{"formula": "gas-phase dissociation AlMe(NiPr2) → Al(NiPr2) + CH3", "xc": "r2SCAN-D4//ωB97X-D3(BJ)", "remark": "not checked against measurements", "bond dissociation energy at 0 K [eV]": 1.74}
{"formula": "cleavage of the PtBr(CO)–Br bond in gas-phase PtBr₂(CO)", "xc": "ωB97M-V//ωB97X-D3(BJ)", "remark": "not checked against measurements; includes a large, rough spin-orbit shift", "bond dissociation energy at 0 K [eV]": 1.92}
{"formula": "cleavage of the AlF–Cl bond in gas-phase AlFCl", "xc": "CCSD(T)//ωB97X-D3(BJ)", "remark": "not checked against measurements", "bond dissociation energy at 0 K [eV]": 2.85}
{"formula": "the gas-phase dissociation Ru(PhEt)(C4H6) → Ru(PhEt) + 1,3-C4H6", "case": "PhEt: ethylbenzene, ligand: butadiene", "xc": "B2GP-PLYP-D3(BJ)//ωB97X-D3(BJ)", "remark": "not checked against measurements", "bond dissociation energy at 0 K [eV]": 3.96}
{"formula": "cleavage of the GeHCl₂–H bond in gas-phase GeH₂Cl₂", "xc": "PBE0-D3(BJ)//ωB97X-D3(BJ)", "remark": "not checked against measurements", "bond dissociation energy at 0 K [eV]": 3.26}
{"formula": "gas-phase dissociation AlCl2(dmp) → AlCl(dmp) + Cl", "case": "dmp: 3-dimethylaminopropyl", "xc": "PBE0-D3(BJ)//ωB97X-D3(BJ)", "remark": "not checked against measurements", "bond dissociation energy at 0 K [eV]": 5.30}
{"formula": "the gas-phase dissociation CF3CH=CHCF3 → CF3CHCH + CF3", "case": "parent molecule: (E)-1,1,1,4,4,4-hexafluoro-2-butene", "xc": "ωB97M-V//ωB97X-D3(BJ)", "remark": "not checked against measurements", "bond dissociation energy at 0 K [eV]": 4.72}
{"formula": "gas-phase dissociation PhOMe → C7H7O (SMILES [CH2]Oc1ccccc1) + H", "case": "parent molecule: anisole", "xc": "PBE0-D3(BJ)//ωB97X-D3(BJ)", "remark": "not checked against measurements", "bond dissociation energy at 0 K [eV]": 3.98}
{"formula": "cleavage of the ZrHCl₂–Cl bond in gas-phase ZrHCl₃", "xc": "CCSD(T)//ωB97X-D3(BJ)", "remark": "not checked against measurements", "bond dissociation energy at 0 K [eV]": 5.10}
{"formula": "gas-phase dissociation n-C3F7OCH3 → CF3CF2CF2OCH2 + H", "case": "parent molecule: heptafluoropropyl methyl ether", "xc": "ωB97M-V//ωB97X-D3(BJ)", "remark": "not checked against measurements", "bond dissociation energy at 0 K [eV]": 4.28}
{"formula": "the gas-phase dissociation RuOCl3 → RuOCl2 + Cl", "xc": "PBE0-D3(BJ)//ωB97X-D3(BJ)", "remark": "not checked against measurements; a ground state's spin is unsure", "bond dissociation energy at 0 K [eV]": 2.40}
{"formula": "cleavage of the InCl(NSi₂H₆)–Cl bond in gas-phase InCl₂(NSi₂H₆)", "xc": "ωB97M-V//ωB97X-D3(BJ)", "remark": "not checked against measurements", "bond dissociation energy at 0 K [eV]": 3.82}
{"formula": "the gas-phase dissociation Sn(O)H → SnH + O", "xc": "B2GP-PLYP-D3(BJ)//ωB97X-D3(BJ)", "remark": "not checked against measurements", "bond dissociation energy at 0 K [eV]": 3.42}
{"formula": "the gas-phase dissociation C5F12 → n-C4F9 + CF3", "case": "parent molecule: perfluoropentane", "xc": "r2SCAN-D4//ωB97X-D3(BJ)", "remark": "not checked against measurements", "bond dissociation energy at 0 K [eV]": 3.52}
{"formula": "the gas-phase dissociation SnH3(OSiMe3) → SnH2(OSiMe3) + H", "xc": "PBE0-D3(BJ)//ωB97X-D3(BJ)", "remark": "not checked against measurements", "bond dissociation energy at 0 K [eV]": 3.02}
{"formula": "gas-phase dissociation As(OEt)3 → As(OEt)2 + OEt", "xc": "B2GP-PLYP-D3(BJ)//ωB97X-D3(BJ)", "remark": "not checked against measurements; a structure keeps a stray imaginary mode", "bond dissociation energy at 0 K [eV]": 3.32}